BaAl2C2 [#164], elements: metals by DFT (r2SCAN) → lowest antisite pair formation energy 3.60 eV
In4AsSe3 [I4/mmm] by r2SCAN+rVV10 → lowest antisite pair formation energy 1.65 eV
PrMnNi4 [#216], elements: metals by DFT (r2SCAN) → lowest antisite pair formation energy 0.46 eV
RuTeSe [Pbca] by DFT (r2SCAN) → lowest antisite pair formation energy 5.12 eV
NaAc3CdO6 [#167] by DFT (r2SCAN) → lowest antisite pair formation energy -0.09 eV
Na2GaRhSe4 [#10], elements: metals by hybrid DFT (HSE06) → lowest antisite pair formation energy 1.11 eV
Ba2FeTaO6 [Fm-3m], elements: metals by r2SCAN+U → lowest antisite pair formation energy 0.51 eV
Co2NbAl [P63/mmc] by DFT (r2SCAN) → lowest antisite pair formation energy 1.74 eV